Calculated properties

With WC, we obtain for HfNiBi (F-43m) (-3% biaxial strain in the (110) plane) a N(E) within ~0.2 eV of EF of 0.569 states/eV per atom and a Fermi-surface average of vF of 4.776 10⁵ m/s.